Calculated properties

At the GGA-PBEsol level, rhombohedral MgZnGa$_{3}$AlO$_{8}$ (#160) shows an E$_{mix}$ (ref. Zn$_{2}$Ga$_{3}$AlO$_{8}$ and Mg$_{2}$Ga$_{3}$AlO$_{8}$, both R$\bar{3}$m) of -1.718 meV atom⁻¹.